DFT results

POBr3 in Pmn21 (on the lattice of POCl3) was studied in r2SCAN+D4, where its hole effective mass (harmonic mean over directions) equals 1.490 mₑ.

Within LDA, triclinic C<sub>5</sub>H<sub>9</sub>NO<sub>6</sub>S in P-1 (remark: doubtful) is found to have a hole effective mass (harmonic mean over directions) of 6.826 mₑ.

Within rVV10, triclinic C<sub>10</sub>H<sub>6</sub>Te<sub>2</sub> in P-1 (at 0.5 GPa) is found to have a hole effective mass (harmonic mean over directions) of 1.345 mₑ.

C16F8I2 in P21/c was studied in LDA, where its hole effective mass (harmonic mean over directions) equals 4.963 mₑ.

C4H8N3O4P in P1 was studied in PBEsol+D3(BJ) (remark: doubtful), where its hole effective mass (harmonic mean over directions) equals 5.697 mₑ.

Sc6S2Se2Te5 in C2/m was studied in r2SCAN+D3(BJ), where its hole effective mass (harmonic mean over directions) equals 0.322 mₑ.

monoclinic C<sub>2</sub>H<sub>4</sub>N<sub>2</sub>Se<sub>2</sub> in P2<sub>1</sub>/c was studied in vdW-DF-cx (remark: doubtful), where its hole effective mass (harmonic mean over directions) equals 1.844 mₑ.

Within r²SCAN, CuInSi2O6 in R3 (remark: doubtful) is found to have a hole effective mass (harmonic mean over directions) of 4.494 mₑ.

Within PBEsol, YLuAl2O6 in P-3m1, No. 164 (+2% axial strain in the [1-100] direction) is found to have a hole effective mass (harmonic mean over directions) of 1.202 mₑ, a ΔE vs. the undeformed cell of 2.427 meV atom⁻¹ and an applied uniaxial stress (σ > 0 for tension) of 3.533 GPa.

Al7P6Sb in Cm (at 2 GPa) was studied in r²SCAN, where its hole effective mass (harmonic mean over directions) equals 0.354 mₑ.

tetragonal KF<sub>5</sub> in I4<sub>1</sub>/amd was studied in HLE17 (remark: doubtful), where its hole effective mass (harmonic mean over directions) equals 0.592 mₑ.

Within r²SCAN, Cd2MgWO6 in P21/c is found to have a hole effective mass (harmonic mean over directions) of 3.654 mₑ and a median optical transition energy of 6.027 eV.

Within PBEsol, orthorhombic Hf<sub>2</sub>SnSiO<sub>8</sub> in Imm2 is found to have a hole effective mass (harmonic mean over directions) of 1.701 mₑ.

Within N12, tetragonal K<sub>2</sub>MnCl<sub>4</sub>Br<sub>2</sub> in I4/mmm (remark: doubtful) is found to have a hole effective mass (harmonic mean over directions) of 1.435 mₑ.

MgMoN2 in P63/mmc (+1% uniaxial strain along [11-20]) was studied in GLLB-SC, where its hole effective mass (harmonic mean over directions) equals 0.447 mₑ.

Within r²SCAN, YScCu2O4 in P-3m1 (-3.6% biaxial strain in the (0001) plane, other dimensions held) (remark: doubtful) is found to have a hole effective mass (harmonic mean over directions) of 1.498 mₑ.

Within r²SCAN, MgTiO3 in R32 (R32 order with 12% unlike pairs) is found to have a hole effective mass (harmonic mean over directions) of 1.671 mₑ and an energy relative to the R-3 ordering with 25% unlike pairs of 188.2 meV atom⁻¹.

Within optB88-vdW, tetragonal VNbO<sub>5</sub> in P4/nmm (+0.75% uniaxial strain along [100]) is found to have a hole effective mass (harmonic mean over directions) of 2.236 mₑ, a ΔE vs. the undeformed cell of 0.322 meV atom⁻¹ and an applied uniaxial stress (σ > 0 for tension) of 1.025 GPa.

orthorhombic Li<sub>2</sub>SrPH in Cmcm was studied in PBEsol, where its hole effective mass (harmonic mean over directions) equals 0.426 mₑ.

monoclinic Ga<sub>3</sub>Al<sub>5</sub>PAs<sub>7</sub> in Pm (+1.6% uniaxial strain along [001], other dimensions held) was studied in r²SCAN, where its hole effective mass (harmonic mean over directions) equals 0.225 mₑ, its ΔE vs. the undeformed cell equals 2.689 meV atom⁻¹ and its applied uniaxial stress (σ > 0 for tension) equals 2.428 GPa.

Cs2PdF3I in Amm2 was studied in PBEsol (remark: doubtful), where its hole effective mass (harmonic mean over directions) equals 1.231 mₑ.

triclinic C<sub>26</sub>H<sub>12</sub>S<sub>8</sub> in P-1 was studied in HSE06+D3(BJ) (remark: doubtful), where its hole effective mass (harmonic mean over directions) equals 1.103 mₑ.

Al4GaNP4 in Imm2 was studied in r²SCAN, where its hole effective mass (harmonic mean over directions) equals 0.447 mₑ.

tetragonal Hf<sub>2</sub>FePtSb<sub>2</sub> in I-42d (-2.4% biaxial strain in the (001) plane) was studied in AK13, where its hole effective mass (harmonic mean over directions) equals 1.461 mₑ.

rhombohedral La<sub>2</sub>PbI<sub>2</sub> in R-3m (+0.5% biaxial strain in the (001) plane) was studied in r2SCAN+D3(BJ), where its hole effective mass (harmonic mean over directions) equals 0.661 mₑ, its median optical transition energy equals 2.028 eV, its ΔE vs. the undeformed cell equals 0.356 meV atom⁻¹ and its average in-plane stress (σ<sub>xx</sub> + σ<sub>yy</sub>)/2 (tensile > 0) equals 0.311 GPa.

InSnCrF6 in P3 was studied in rVV10 (remark: doubtful), where its hole effective mass (harmonic mean over directions) equals 6.309 mₑ.

Within r2SCAN+D3(BJ), ScHSSe in Cmc21 is found to have a hole effective mass (harmonic mean over directions) of 0.511 mₑ.

hexachlorobenzene (perchlorobenzene) was studied in rVV10, where its hole effective mass (harmonic mean over directions) equals 3.076 mₑ.

orthorhombic KAlTe<sub>2</sub> in Immm was studied in AM05, where its hole effective mass (harmonic mean over directions) equals 0.777 mₑ.

Within HLE17, rhombohedral Sr<sub>2</sub>LaTaO<sub>6</sub> in R-3 is found to have a hole effective mass (harmonic mean over directions) of 2.843 mₑ.

Within PBEsol, trigonal Mg<sub>2</sub>BeCd<sub>3</sub>Se<sub>6</sub> in P3m1 is found to have a hole effective mass (harmonic mean over directions) of 0.315 mₑ, a Voigt–Reuss–Hill shear modulus of 15.33 GPa, a Hill Young's modulus E<sub>H</sub> of 41.93 GPa, a C<sub>11</sub> of 72.42 GPa and a C<sub>12</sub> of 41.17 GPa.

C10H16N2Se2 in P-1 (at 1 GPa) was studied in rVV10, where its hole effective mass (harmonic mean over directions) equals 2.096 mₑ.